According to r²SCAN+rVV10, the reaction GaMe3 → GaMe2* + Me* (dissociative adsorption) on bare β-Si3N4(0001) (slab area 1.50 nm² per cell) (remark: charges from the smooth valence density) has a total Bader charge of the atoms that came from the gas (with the products adsorbed) of -0.03 e.
At the r²SCAN+rVV10 level, the etch step (*O)3SiF + CF2(g) → (*O)2SiF-CF2-*O (CF2 inserting into the Si-O back bond) on hydroxylated (101) face of α-cristobalite (SiO₂) bearing 4.9 Q³ silanols per nm² (supercell cross-section 1.63 nm²) (remark: charges from the smooth valence density) shows a summed Bader partial charge of the atoms supplied by the gas (transition state) of -0.16 e and an overall Bader (AIM) charge on the atoms of gas-phase origin with the products adsorbed on the surface of -0.11 e.